Simulation summary

r²SCAN+rVV10 run on bare (110)-oriented tantalum surface, surface Ta atom (bonded to 10 Ta, and to Al of the adsorbate; level with the adsorbate-free surface's top heavy atom; one of 2 alike) beside reacted AlCl3 (split into Al (on Ta) and 3 × Cl (on Ta)), adsorption density 0.81 nm⁻² (remark: other products may be lower) finished: shortest bond length Ta-Ta = 2.73 Å, longest bond length Ta-Ta = 3.48 Å, bond length Ta-Al (to the adsorbate) = 2.62 Å